First-principles data

Task: estimate the HSE06 hybrid DFT result for Sn4PbTe5 (I4/mmm, tetragonal).
Answer: calculated electronic band gap 0.41 eV

Task: estimate the PET-OMat-S (machine-learned potential) result for Ge4Sn2Te3Se3 (C2/m, monoclinic).
Answer: GH 21.50 GPa, Hill Young's modulus EH 51.25 GPa, Poisson's ratio (Hill) 0.192, longitudinal wave velocity of the polycrystalline aggregate 3.120 km s⁻¹, speed of sound (shear waves, polycrystal) 1.926 km s⁻¹ and θD from elastic constants 209.8 K

Q: What does DFT (PBEsol) give for Sc4Bi3S (Cmmm, orthorhombic)?
A: The near-Fermi-level density of states (DOS, window half-width ≈ 0.2 eV) is 0.449 states/eV per atom, the GH is 37.88 GPa, the Hill Young's modulus EH is 96.56 GPa, the Poisson's ratio (Hill) is 0.275, the longitudinal wave velocity of the polycrystalline aggregate is 4.085 km s⁻¹ and the speed of sound (shear waves, polycrystal) is 2.277 km s⁻¹.

Task: estimate the DFT (PBEsol) result for V3WCN2 (Imm2, orthorhombic) (biaxially strained by -1.2% in the (010) plane).
Answer: mean atomic volume 9.6 Å³/atom

Q: What does HSE06 hybrid DFT give for Ge2Si5C (P3m1, trigonal) (at p = 6 GPa)?
A: The near-Fermi-level density of states (DOS, window half-width ≈ 0.2 eV) is 0.055 states/eV per atom.

Task: estimate the r2SCAN+D3(BJ) result for W2VSnS8 (Imm2, orthorhombic) (biaxially strained by -2.25% in the (010) plane).
Answer: near-Fermi-level density of states (DOS, window half-width ≈ 0.4 eV) 0.205 states/eV per atom, degree of spin polarisation around EF 32.40 %, largest single-site spin moment (m_max) 1.257 μB, strain energy 14.56 meV/atom and average of the two in-plane principal stresses (tension taken as positive) -5.629 GPa

Task: estimate the DFT (PBEsol) result for SrCdSSe (R3m).
Answer: min. optical phonon freq. at Γ (imag. as negative) 77.32 cm-1, ⟨ε∞⟩ 7.016 and directionally averaged long-wavelength refractive index 2.649

Q: What does DFT (PBEsol) give for Hf6GeAs2 (P-62m, hexagonal) (P-62m ordering, 42% unlike pairs)?
A: The E_f is -0.77 eV atom⁻¹.

Task: estimate the r2SCAN+rVV10 result for SnNi2SeS2 (C2/m, monoclinic).
Answer: E_f -0.43 eV atom⁻¹

Q: What does r2SCAN meta-GGA give for Sn3Si2GeN8 (Cm, monoclinic) (at p = 5 GPa)?
A: The unit-cell parameter a is 10.30 Å, the lattice constant b is 6.015 Å, the c-axis lattice parameter is 5.946 Å, the calculated density is 6.585 g cm⁻³, the average nearest-neighbor distance is 1.899 Å and the shortest Ge–neighbor distance in the first coordination shell is 1.913 Å.

Task: estimate the TASK result for Ge2H7N3O2 (P-1) (remark: doubtful).
Answer: hole effective mass mh* harmonically averaged over directions 3.577 m_e

Task: estimate the DFT (PBEsol) result for TiCr2VC2 (P63/mmc, hexagonal).
Answer: degree of spin polarisation around EF 0.27 %

Q: What does r2SCANh give for BaTa2S6 (C2/m, monoclinic)?
A: The calculated electronic band gap is 2.05 eV.

Q: What does r2SCAN meta-GGA give for Nb4Co3Ni3Ga2 (Pm, monoclinic)?
A: The near-Fermi-level density of states (DOS, window half-width ≈ 0.4 eV) is 1.093 states/eV per atom.

Q: What does HSE06 hybrid DFT give for ZrFePd2 (I4/mmm)?
A: The magnetic moment is 0.77 μB/atom.

Task: estimate the r2SCAN+D3(BJ)-ATM result for C2N2O6S2 (C2/c, monoclinic) (at p = 1.5 GPa).
Answer: calculated Eg^dir 4.160 eV

Task: estimate the r2SCAN meta-GGA result for SbNO2F6 (Cmmm, orthorhombic).
Answer: calculated Eg^dir 4.120 eV

Task: estimate the PET-OMat-S (machine-learned potential) result for Ti3Ni2Si3Ge (Cm).
Answer: incompressibility 149 GPa

Task: estimate the MACE-MPA-0 (machine-learned potential) result for Y6ScGaN8 (P2/m, monoclinic).
Answer: mean atomic volume 13.8 Å³/atom

Task: estimate the rSCAN result for B3Sb2As (P3m1).
Answer: calculated electronic band gap 0.87 eV

Task: estimate the DFT (PBEsol) result for Ta2Mo4C3 (Cm, monoclinic).
Answer: calculated electronic band gap 0.00 eV

Q: What does optB88-vdW give for PbAs (C2/m, monoclinic) (under uniaxial strain of -1.5% in the [001] direction)?
A: The near-Fermi-level density of states (DOS, window half-width ≈ 0.4 eV) is 0.211 states/eV per atom.

Task: estimate the HSE06 hybrid DFT result for InGa2Al2P5 (I-4m2, tetragonal).
Answer: calculated electronic band gap 2.08 eV

Task: estimate the DFT (PBEsol) result for Ta2V (I4/mmm, tetragonal).
Answer: mean atomic volume 16.1 Å³/atom

Q: What does DFT-LDA give for CaMgSi2P4 (I-4, tetragonal)?
A: The electron effective mass m* is 0.30 m_e.

Q: What does rMS-RPBEl give for VPdGa (P63/mmc) (remark: not the ground state; doubtful)?
A: The calculated electronic band gap is 0.00 eV.

Task: estimate the r2SCAN+rVV10 result for CrN (I4/mmm, tetragonal) (biaxially strained by +2% in the (110) plane).
Answer: magnetic moment 0.00 μB/atom

Q: What does r2SCAN meta-GGA give for Fe3Co2 (P-3m1, trigonal) (-4.5% biaxial strain parallel to (0001), zero out-of-plane strain)?
A: The magnetic moment is 2.32 μB/atom.

Q: What does r2SCAN meta-GGA give for NaCdF3 (R3c) (-2% uniaxial strain along [11-20])?
A: The mean atomic volume is 14.1 Å³/atom.

Q: What does PET-OMAD-S (machine-learned potential) give for BaRu2Ge2 (Fddd, orthorhombic) (biaxially strained by +3% in the (010) plane)?
A: The strain energy is 19.27 meV/atom and the average of the two in-plane principal stresses (tension taken as positive) is 4.609 GPa.

Task: estimate the SCAN+rVV10 result for C7H8Se (P21, monoclinic) (at p = 2 GPa).
Answer: calculated electronic band gap 3.10 eV

Task: estimate the DFT-LDA result for zinc-blende MgTe (under uniaxial strain of -4.5% in the [111] direction).
Answer: energy at which optical absorption first reaches 10 per micrometre 3.427 eV, R at 589 nm 22.27 %, RI at 589 nm 2.788, imaginary part of the refractive index at 589 nm 0.006, RI at 193 nm 1.476 and imaginary part of the refractive index at 193 nm 2.515